Calculated properties

| compound | symmetry | theory | net spin moment [μB per atom] |
|---|---|---|---|
| Ra3Sb2O8 | R-3m | r²SCAN | 0.0 |